Fe4NiPt (Pmmm) by r²SCAN -> ρλ along the worst axis 12.0 ×10⁻¹⁶ Ω m², transport spin polarization 65 %
La4 Zn5 Zr1 (P4/mmm, no. 123) by r²SCAN -> ρλ along the worst axis 39.4 ×10⁻¹⁶ Ω m²